First-principles data

Crystal  Space group  System  Theory  Remark  Result
monoclinic Ga$_3$Al$_5$N$_7$As  Cm, no. 8  point defect $\mathrm{Sn_{Ga}}$ (site 1 of 3), substituted fraction x = 1/6  r²SCAN  -  lattice parameter a 22.14 Å; unit-cell parameter b 3.197 Å; c-axis lattice parameter 5.662 Å; relative change in mean atomic volume 1.792 %
trigonal In$_7$AlAs$_3$Sb$_5$  P3m1, no. 156  neutral point defect $\mathrm{Sb_{i}}$, periodic cell with 48 atoms  r²SCAN50  -  computed energy of the lowest unoccupied state relative to the highest occupied state 0.000 eV
SrLa3Rh8  R3m  neutral La vacancy (next to 1 La, 12 Rh and 3 Sr), 36-atom cell  r²SCAN  -  density of electronic states g(E) within roughly 0.4 eV on either side of the Fermi level 0.830 states/eV per atom
tetragonal Sr$_2$AgGa$_3$Al$_4$  P$\bar{4}$m2, no. 115  point defect $\mathrm{Cd_{Ag}}$, substituted fraction x = 1/4  r²SCAN  -  density of electronic states g(E) within roughly 0.4 eV on either side of the Fermi level 0.238 states/eV per atom
CuGaBr4  I-4  neutral Ga vacancy, 30-atom cell  DD-r²SCANH  -  computed largest spacing between adjacent energy levels near the Fermi level 2.404 eV; computed energy of the lowest unoccupied state relative to the highest occupied state 1.103 eV; net μ$_{spin}$ per cell 3 μ_B; largest atomic spin magnetic moment 0.400 μ_B
cubic Ca$_2$Ta$_2$O$_7$  Fd$\bar{3}$m, no. 227  point defect $\mathrm{Bi_{Ta}}$, substituted fraction x = 1/8  HSE06  doubtful: it includes the strain energy of another functional's geometry  substitutional energy 8.34 eV
tetragonal MgMn$_2$Te$_4$  I4$_1$/amd, no. 141  neutral point defect $\mathrm{V_{Mn}}$, periodic cell with 28 atoms  HSE06  -  density of electronic states g(E) within roughly 0.4 eV on either side of the Fermi level 0.352 states/eV per atom; DOS spin polarization near E$_F$ 90.25 %; net μ$_{spin}$ per cell 25 μ_B; largest atomic spin magnetic moment 4.483 μ_B
trigonal La$_4$Au$_2$Ag$_3$  P$\bar{3}$m1, no. 164  neutral point defect $\mathrm{Au_{La}}$ (7-fold site), 36-atom supercell, elemental reference states  r²SCAN  doubtful: it includes the strain energy of another functional's geometry  formation energy E$_f$ 0.19 eV
Ag$_2$MoBr$_6$  -  neutral point defect $\mathrm{Ag_{Mo}}$ in a sheet, periodic cell with 36 atoms  r²SCAN  -  density of electronic states g(E) within roughly 0.4 eV on either side of the Fermi level 0.620 states/eV per atom; DOS spin polarization near E$_F$ 55.06 %; net μ$_{spin}$ per cell 3 μ_B; largest atomic spin magnetic moment 1.898 μ_B
TiFePt2  -  (100) film, about 8 Å thick ({110} on the underlying tetragonal axes), with Ni for the outermost Fe  r²SCAN  doubtful  net magnetic moment μ 0.30 μ_B/atom
trigonal InGeO$_3$  P$\bar{3}$1m, no. 162  -  N12-SX  -  computed largest spacing between adjacent energy levels near the Fermi level 2.866 eV; computed energy of the lowest unoccupied state relative to the highest occupied state 2.866 eV
tetragonal BaO$_2$  I4/mmm, no. 139  point defect $\mathrm{Zr_{Ba}}$, substituted fraction x = 1/16  r²SCAN  doubtful: the cells may differ in a second way, such as a distortion that only some of them made, so their differences needn't come from the stated change  computed largest spacing between adjacent energy levels near the Fermi level 2.922 eV; computed energy of the lowest unoccupied state relative to the highest occupied state 2.922 eV
tetragonal HfZrNb$_2$Si$_2$  I4mm, no. 107  (100) face, 5.7 Å slab  r²SCAN  -  average distance from each atom to its closest neighbor 2.688 Å; height difference between the highest and lowest nuclei in the film 4.014 Å; minimum nearest-neighbour distance 2.624 Å
rhombohedral SrNiAl$_2$  R$\bar{3}$m, no. 166  -  r²SCAN  -  lattice parameter a 4.202 Å; c-axis lattice parameter 17.22 Å; volumetric mass density 3.789 g/cc; average distance from each atom to its closest neighbor 2.688 Å; minimum nearest-neighbour distance 2.471 Å
Na$_4$InBr$_5$  -  thin film exposing the (100) face, parent-cubic {310} orientation, thickness of about 14 Å, with replacement of the outermost sodium by silver  HSE06  -  EA 2.93 eV
AgCuAl2Se4  I-42m  -  PBEsol  -  compression modulus 68 GPa
triclinic PtSi$_3$P$_2$  P1, no. 1  -  r²SCAN  -  lattice parameter a 4.867 Å; unit-cell parameter b 5.502 Å; c-axis lattice parameter 8.104 Å
Hf$_2$TiSe$_2$Te$_4$  -  point defect $\mathrm{Bi_{Te}}$ (next to 3 Hf) in a sheet, substituted fraction x = 1/12  v2-sregTM  -  density of electronic states g(E) within roughly 0.4 eV on either side of the Fermi level 0.328 states/eV per atom
monoclinic Ba$_2$SrB$_2$O$_6$  C2/m, no. 12  neutral point defect $\mathrm{Li_{i}}$, periodic cell with 33 atoms  r²SCAN  -  computed largest spacing between adjacent energy levels near the Fermi level 3.420 eV; computed energy of the lowest unoccupied state relative to the highest occupied state 0.224 eV
half-Heusler TiPtGe  F-43m  -  rSCAN  -  computed largest spacing between adjacent energy levels near the Fermi level 1.058 eV; computed energy of the lowest unoccupied state relative to the highest occupied state 1.058 eV
monoclinic HfZrGa$_2$  Cc, no. 9  point defect $\mathrm{Pb_{Ga}}$ (next to 2 Ga, 3 Hf and 4 Zr), substituted fraction x = 1/16  BEEF-vdW  doubtful: it includes the strain energy of another functional's geometry  substitutional energy 1.65 eV
monoclinic MgAg$_3$ZnGa  P2$_1$/m, no. 11  neutral point defect $\mathrm{Ga_{Zn}}$, 36-atom supercell, elemental reference states  r²SCAN  -  formation energy E$_f$ 0.10 eV
Sc4AsSbBi2  P2/m  P substituting for Bi (site 1 of 2), 1 in 8  r²SCAN+D3(BJ)-ATM  -  density of electronic states g(E) within roughly 0.4 eV on either side of the Fermi level 0.188 states/eV per atom
orthorhombic TiSnS$_3$Se  Imm2, no. 44  point defect $\mathrm{Te_{Se}}$, substituted fraction x = 1/6  HISS  -  density of electronic states g(E) within roughly 0.4 eV on either side of the Fermi level 0.027 states/eV per atom
tetragonal YInAl$_2$N$_4$  I$\bar{4}$, no. 82  neutral point defect $\mathrm{V_{Al}}$ (site 1 of 2), periodic cell with 40 atoms  PBEsol+SOC  -  net μ$_{spin}$ per cell 2.999 μ_B; largest atomic spin magnetic moment 0.404 μ_B; largest single-atom μ$_{orb}$ (magnitude) 0.001 μ_B
MnFe9CoPt  P4mm  neutral Fe vacancy (site 3 of 6), 24-atom cell  PBEsol  -  density of electronic states g(E) within roughly 0.4 eV on either side of the Fermi level 1.139 states/eV per atom; DOS spin polarization near E$_F$ 0.21 %; net μ$_{spin}$ per cell 45.59 μ_B; largest atomic spin magnetic moment 2.662 μ_B
Pb5SnTe6  P2/m  neutral Te-on-Pb antisite (site 2 of 3), 24-atom cell  HSE06  -  computed energy of the lowest unoccupied state relative to the highest occupied state 0.000 eV
tetragonal Cu$_2$Bi$_2$O$_2$SSe  P4mm, no. 99  isolated sheet, layer count 2  SOGGA  doubtful  E$_{vac}$ − E$_F$ 5.97 eV
tetragonal Ca$_2$Pt$_7$CuP$_3$  I$\bar{4}$m2, no. 119  neutral point defect $\mathrm{H_{i}}$, 26-atom supercell, elemental reference states  r²SCAN  -  formation energy E$_f$ 0.58 eV
Pd3S2  R32  (10-11) surface, 4.4 Å film  HSE06  -  density of electronic states g(E) within roughly 0.2 eV on either side of the Fermi level 0.298 states/eV per atom
cubic Cs$_2$InCrI$_6$  Fm$\bar{3}$m, no. 225  (110) face, 12.5 Å slab  r²SCAN  not the ground state  EA 5.23 eV
monoclinic Be$_2$ZnSe$_3$  Cc, no. 9  (010) face, 5.6 Å slab  GW (G₀W₀@PBEsol)  -  computed direct gap E$_g$,dir 4.111 eV